compound & symmetry & case & functional & remark & result \\
\hline
gas-phase reaction Si(CH3)2(N(CH3)2)2 + cyclo[OSiH2OSiH2OSiH2] → Si(CH3)2(N(CH3)2)(OSiH2OSiH2OSiH2N(CH3)2) & - & second reactant: a molecular model of a siloxane ring of three Si; surface modeled: silica & ωB97M-V//ωB97X-D3(BJ) & - & quantum tunnelling correction factor at 100 °C from the Eckart model for the highest transition state 1; quantum tunnelling correction factor at 200 °C from the Eckart model for the highest transition state 1; quantum tunnelling correction factor at 300 °C from the Eckart model for the highest transition state 1; quantum tunnelling correction factor at 400 °C from the Eckart model for the highest transition state 1 \\
O-deficient site (V_O) with added N close to the a-Al2O3/a-InGaZnO4 interface & - & 5.1 Å into the amorphous Al2O3 from interface 2 & TASK & one site in one model; a metastable level in HSE06; includes a wider rearrangement of the stack; the same calculation in HSE06 missed its lab check & defect level (+3/+2) above EV of a-InGaZnO4 0.62 eV \\
ZrN & Fm-3m & F_i center, most stable site, F next to 4 Zr and 4 N, F taken from F2 gas & RPBE on rescaled r2SCAN geometries & not checked against measurements & E_sol (no ZPE) 0.48 eV; energy of solution corrected for zero-point vibrations using r2SCAN frequencies 0.55 eV \\
bare Cu(111) & - & (diisopropylamino)silane adsorbed on a full inhibitor layer of butanethiol (bound by BuSH → C4H9S* + ½ H2; 6.1 per nm²), less one molecule per cell,, 1.48 nm² cell & r2SCAN+rVV10 & - & closest H···H contact between the adsorbed molecule and the inhibitor layer 2.19 Å; height of the precursor Si atom above the topmost heavy atom of the undisturbed layer 2.9 Å; Bader net charge of the adsorbate 0.01 e \\
BeSe & F-43m & 1/2[110](001) slip, between atomic planes 1.29 Å apart & LDA on r2SCAN geometries & not checked against measurements & unstable stacking fault energy γ_usf with in-plane relaxation also allowed 2660 mJ/m² \\
polar Pca2₁ phase of Hf0.5Zr0.5O2 with 6.25 cat.% Y and compensating vacancies on 1.56% of O sites & - & (001) film at -1% biaxial strain, one quasi-random Hf15Zr15Y2O63 cell, lowest unconstrained path found for polarization reversal in 32 formula units & r2SCAN+rVV10 & not checked against measurements & polarization reversal barrier 32.2 meV per formula unit \\
a free-standing (001) film of 6 cation layers cut from polar orthorhombic (Pca21) HfO2 & - & polar axis c, 1×2 cell, with 2 × (OH⁻ added on the positive face and H⁺ added on the negative face), doped with 1 Al for Hf and 1 F for O per 52 Å² cell, dopants in the outermost cation layer at the polarization's positive face & r2SCAN on r2SCAN+rVV10 geometries & not checked against measurements & solution energy (taking up corundum and HF and giving off monoclinic HfO2 and H2O) -1.320 eV per Al \\
polar dissociation of an isolated SiO2 molecule to SiO⁺ and O⁻ by electron impact & - & - & ωB97M-V//ωB97X-D3(BJ) & not checked against measurements & thermochemical reaction threshold ΔE(0 K) 14.27 eV \\
AlN (wurtzite), Ga content 12.5% and Lu content 12.5% of cation sites & - & stress-free, one quasi-random Al36Ga6Lu6N48 cell & r2SCAN+rVV10 & - & ε⊥(0) relative to c at fixed strain 8.64; static dielectric tensor component ε33 at fixed strain 10.30 \\
otherwise bare Si(001)-2×1 with a single-atomic-layer Ge termination & - & reaction SiH2* → SiH* + H* (decomposition of an adsorbed fragment; the group's H moves to a surface Ge atom that is bonded to its site) bridging neighbouring atoms of two dimers in one row (Ge and Ge), 2.36 nm² cell & RPBE//r2SCAN+rVV10 & not checked against measurements; the reference surface relaxed to a lower form & reaction energy (ΔE_rxn) 0.45 eV; energy of reaction to the product, lowest-energy site found -0.14 eV \\
amorphous In-Ga-Zn-O (In:Ga:Zn = 1:3:2) & - & Zn atom (bonded to 4 O; to 5 O without the defect; 2.53 Å from the defect) at an O vacancy (charge +2; the missing O was bonded to 2 In, 1 Ga and 1 Zn; nearest metals In at 2.1 Å, Ga at 2.2 Å, Zn at 2.5 Å, Zn at 3.6 Å and In at 3.6 Å) & HSE06 on r2SCAN geometries & such values missed their lab check; a learned potential made the glass & C_Q(⁶⁷Zn) 17.8 MHz \\
pyridine adsorbed on α-quartz SiO2(0001) with 9.7 geminal silanols per nm² & - & coverage 0.70 per nm², intact & r2SCAN+rVV10 & this method missed its lab check & E_slab+ads − E_slab − E_ads,free -0.68 eV \\